Simulation summary

crystal  space group  system  functional  result
magnesium cobalt boride MgCo2B2  I4/mmm  (101) surface plane, terminated by Co over B and, on the other side, terminated by Mg over Co  DFT (r2SCAN)  mean E_surf 2.82 J/m^2; mean surface stress (fxx + fyy)/2 (tension positive) 2.6 N/m
HfZr2IrAu2Al3(011)  Amm2  terminated by Al over ZrIrAl, Al, Au and Hf and, on the other side, terminated by Au over Zr  DFT (r2SCAN)  mean E_surf 1.93 J/m^2; mean surface stress (fxx + fyy)/2 (tension positive) 1.4 N/m
spinel manganese ferrite(100)  -  terminated by half a plane of Mn over 2 O  r2SCAN+U  mean E_surf 1.27 J/m^2; mean surface stress (fxx + fyy)/2 (tension positive) 1.1 N/m
intermetallic LaYNiPd(001)  Amm2  terminated by Y over Ni and, on the other side, terminated by La over Pd  DFT (r2SCAN)  mean E_surf 0.89 J/m^2; mean surface stress (fxx + fyy)/2 (tension positive) 1.3 N/m
LaY7O12  I212121  (101) surface, ending in LaO2 over Y2O2 and, on the other side, ending in O over YO, Y2O2, YO, O and Y  DFT (r2SCAN)  mean E_surf 1.21 J/m^2; offset of occupied surface levels above the VB edge 0.21 eV; onset of empty surface states below the bulk CB edge 0.77 eV; mean surface stress (fxx + fyy)/2 (tension positive) 0.6 N/m
ordered ZnTe0.8Se0.2(10-10)  P3m1  terminated by Zn5Te5 over Zn5Te3Se2 and, on the other side, terminated by Zn5Te3Se2 over Zn5Te5  r2SCAN+rVV10  mean E_surf 0.38 J/m^2; mean surface stress (fxx + fyy)/2 (tension positive) 0.2 N/m
silver copper fluoride AgCu3F9  P21/m  (010) surface plane, terminated by AgF2 (out of AgF3) over 3 F and, on the other side, terminated by F (out of AgF3) over 3 F  DFT (r2SCAN)  mean E_surf 0.52 J/m^2; mean surface stress (fxx + fyy)/2 (tension positive) 0.6 N/m
vanadium iridium germanide VIrGe  F-43m  (311) surface plane, terminated by half a plane of Ir over Ge and, on the other side, terminated by half a plane of Ir over V  DFT (r2SCAN)  mean E_surf 2.63 J/m^2; mean surface stress (fxx + fyy)/2 (tension positive) 1.7 N/m
zirconium tantalum carbide ZrTa2C  Cmmm  (110) surface plane, terminated by Zr over Ta and, on the other side, terminated by Ta over C  DFT (r2SCAN)  mean E_surf 2.71 J/m^2; mean surface stress (fxx + fyy)/2 (tension positive) 1.7 N/m
barium calcium iridium oxide Ba7CaIr2O12  R32  (01-12) surface plane, terminated by O over Ba3Ca and, on the other side, terminated by O over O, O and 2 Ba  DFT (r2SCAN)  mean E_surf 1.08 J/m^2; mean surface stress (fxx + fyy)/2 (tension positive) 0.4 N/m
V3Al  Pm-3n  (110) surface, ending in 2 V over V and, on the other side, ending in 2 Al over 2 V  DFT (r2SCAN)  mean E_surf 2.49 J/m^2; mean surface stress (fxx + fyy)/2 (tension positive) 2.1 N/m
strontium platinum antimonide SrPt2Sb2  P4/nmm  (001) surface plane, terminated by Sr over Sb and, on the other side, terminated by Pt over 2 Sb  DFT (r2SCAN)  mean E_surf 0.96 J/m^2; mean surface stress (fxx + fyy)/2 (tension positive) -0.6 N/m
SnW3(PO4)6(1-11)  P1  terminated by O over O and O and, on the other side, terminated by 2 O over O  r2SCAN+U  mean E_surf 0.96 J/m^2; onset of empty surface states below the bulk CB edge 0.29 eV; mean surface stress (fxx + fyy)/2 (tension positive) 1.6 N/m
SrCu2Sb2  P4/nmm  (001) surface, ending in Sr over Sb and, on the other side, ending in Cu over 2 Sb  DFT (r2SCAN)  mean E_surf 0.75 J/m^2; mean surface stress (fxx + fyy)/2 (tension positive) -0.6 N/m
zirconium gallium carbide Zr3GaC  Cmcm  (001) surface plane, terminated by ZrGa over Zr and, on the other side, terminated by Zr over C  DFT (r2SCAN)  mean E_surf 2.04 J/m^2; mean surface stress (fxx + fyy)/2 (tension positive) 2.5 N/m
C4H8CuN4O8  C2/c  (110) surface, ending in O over H and, on the other side, ending in 2 H over O  r2SCAN+rVV10  mean E_surf 0.32 J/m^2; mean surface stress (fxx + fyy)/2 (tension positive) 0.2 N/m
LaNiO2(O2)  P-1  (011) surface plane, terminated by O over LaNi and, on the other side, terminated by O over O  r2SCAN+U  mean E_surf 0.73 J/m^2; mean surface stress (fxx + fyy)/2 (tension positive) 0.0 N/m
Fe2AlB2 MAB phase(010)  -  terminated by Fe over B and, on the other side, terminated by Al over Fe  DFT (r2SCAN)  mean E_surf 2.35 J/m^2; mean surface stress (fxx + fyy)/2 (tension positive) 1.8 N/m
AgCuHgSnSe4(101)  I-4  terminated by half a plane of Cu over Se  r2SCAN+rVV10  mean E_surf 0.43 J/m^2; mean surface stress (fxx + fyy)/2 (tension positive) 0.0 N/m
MoN  Pm-3m  (100) surface, ending in Mo2N over MoN2 and, on the other side, ending in MoN2 over Mo2N  DFT (r2SCAN)  mean E_surf 1.79 J/m^2; mean surface stress (fxx + fyy)/2 (tension positive) 3.9 N/m
Tm-123 (TmBCO)  -  (010) surface plane, terminated by Cu3O4 over Ba2TmO3 and, on the other side, terminated by Ba2TmO3 over Cu3O4  DFT (r2SCAN)  mean E_surf 1.17 J/m^2; mean surface stress (fxx + fyy)/2 (tension positive) 2.6 N/m
intermetallic Fe3Ni(10-11)  R-3m  terminated by FeNi over 2 Fe and, on the other side, terminated by 2 Fe over FeNi  DFT (r2SCAN)  mean E_surf 2.57 J/m^2; mean surface stress (fxx + fyy)/2 (tension positive) 1.9 N/m
intermetallic Sr3AuSn3(001)  C2/m  terminated by SrAu over Sn and, on the other side, terminated by SrSn over SrSn, SrSn and SrSn  DFT (r2SCAN)  mean E_surf 0.57 J/m^2; mean surface stress (fxx + fyy)/2 (tension positive) 0.6 N/m
scandium chromium aluminum carbide Sc2Cr4Al3C3  C2/c  (110) surface plane, terminated by Sc over Al and, on the other side, terminated by CrC over Cr  DFT (r2SCAN)  mean E_surf 2.33 J/m^2; mean surface stress (fxx + fyy)/2 (tension positive) 0.8 N/m